First-principles data

optB88-vdW//rev-vdW-DF2 predicts that the reaction HCl* → Cl* + H* on Mo(110) precovered with 8.0 N per nm² (1.12 nm² cell) (remark: the same calculation in rev-vdW-DF2 missed its lab check on clean surfaces' barriers) has an Ea,rev (from separately adsorbed products) of 1.66 eV.
rev-vdW-DF2 gives the reaction HCl* → Cl* + H* on Si-terminated C54-TiSi2(111) precovered with 7.3 Cl per nm² (supercell area of 1.36 nm²) (remark: this method missed its lab check on clean surfaces' barriers; the surface itself rearranges; an adsorbed state may be short-lived; the layer has a lower arrangement that the search missed; counts from the reactant's rearranged layer; the top may be too high, as its layer is in a higher form than the reactant's; may include a further rebuilding of the surface) an Ea,rev (from separately adsorbed products) of 1.32 eV.
RPBE//rev-vdW-DF2 predicts that the reaction cyclo[CCHCHCHCH]* → cyclo[CCCHCHCH]* + H* on Al/Sc-terminated Al3Sc(111) precovered with 13.8 Al per nm² (supercell area of 1.16 nm²) (remark: the surface itself rearranges; an adsorbed state may be short-lived) has an Ea,rev (from separately adsorbed products) of 0.72 eV.
r²SCAN+rVV10//rev-vdW-DF2 gives CCHCHCHC(C)CHC(ads) → CCHC(C)CHCHCC(ads) + H(ads) on Ru(0001) at an O precoverage of 3.9 nm⁻² (supercell area of 1.02 nm²) (remark: the same calculation in rev-vdW-DF2 missed its lab check on clean surfaces' barriers; the layer rearranges into a higher form than its reference, and a lower one may exist) an Ea,rev (from separately adsorbed products) of 0.79 eV.
rev-vdW-DF2 predicts that the dissociation of AlH(CH3)2* into Al(CH3)2* and H* on the Al-terminated θ-CuAl2(001) surface precovered with 21.9 Cu atoms/nm² (supercell area of 1.46 nm²) (remark: this method missed its lab check on clean surfaces' barriers; the surface itself rearranges; the layer rearranges into a lower form than its reference; an adsorbed state may be short-lived; the layer has a lower arrangement that the search missed; the barrier may be too high, as the path starts above the reactants' lowest state; counts from the reactant's rearranged layer; the layer is metastable; the products may have a lower form, or attract; the top lies below the separated reactants or products) has an Ea,rev (from separately adsorbed products) of -0.50 eV.
optB88-vdW//rev-vdW-DF2 predicts that the dissociation of adsorbed H2 into 2 H adatoms on Rh(111) at a Cp coverage of 2.5 nm⁻² (supercell area of 1.57 nm²) (remark: the same calculation in rev-vdW-DF2 missed its lab check on clean surfaces' barriers; the top lies below the separated reactants or products) has an Ea,rev (from separately adsorbed products) of 0.63 eV and a transition-state energy referenced to the vapour-phase reactant of -0.15 eV.
r²SCAN+rVV10//rev-vdW-DF2 predicts that the reaction SiH4* + Cl* → SiH3* + HCl* on Co/Si-terminated CoSi(100) precovered with 8.5 Cl per nm² (1.17 nm² cell) (remark: the same calculation in rev-vdW-DF2 missed its lab check on clean surfaces' barriers; the surface itself rearranges; the barrier may be too high, as the path starts above the reactants' lowest state; the layer rearranges into a higher form than its reference, and a lower one may exist; the slab's lower magnetic state isn't used) has an Ea,rev (from separately adsorbed products) of 2.26 eV.
rev-vdW-DF2 predicts that the dissociation step O2(ad) → 2 O(ad) on tetragonal MoSi2(112) with Si termination and 12.1 × 10¹⁴ preadsorbed O atoms per cm² (supercell area of 1.24 nm²) (remark: this method missed its lab check on clean surfaces' barriers; the surface itself rearranges; the layer rearranges into a higher form than its reference, and a lower one may exist; the layer has a lower arrangement that the search missed; may include a further rebuilding of the surface; the path may rise further; only an estimate, as no saddle converged) has an Ea,rev (from separately adsorbed products) of 4.06 eV.
RPBE//rev-vdW-DF2 predicts that the transfer of one hydrogen atom from Ni(CH2CHCH2)* to the surface, leaving Ni(CH2CHCH)*, on NiAl(110) (Al/Ni-terminated, 6.4 preadsorbed Al(CH3)/nm²) (supercell area of 0.94 nm²) (remark: the layer rearranges into a higher form than its reference, and a lower one may exist; an adsorbed state may be short-lived) has an Ea,rev (from separately adsorbed products) of 0.13 eV.
rev-vdW-DF2 predicts that the reaction H2* → 2 H* on Ir(111) precovered with 2.5 (EtCp) per nm² (1.61 nm² cell) (remark: this method missed its lab check on clean surfaces' barriers; the saddle is mainly another motion than the bond's breaking) has an Ea,rev (from separately adsorbed products) of 1.19 eV and a transition-state energy referenced to the vapour-phase reactant of 0.34 eV.
RPBE//rev-vdW-DF2 predicts that Si3H8_ads → SiH3SiH2_ads + SiH3_ads on the Ni/Si-terminated (111) face of NiSi (areal density of preadsorbed Si = 2.6 nm⁻²) (supercell area of 1.16 nm²) (remark: DFT didn't follow the whole path) has an Ea,rev (from separately adsorbed products) of 2.04 eV, a transition-state energy referenced to the vapour-phase reactant of 1.36 eV and a ΔΔE_TS (covered − clean, each vs. gas phase) of 0.21 eV.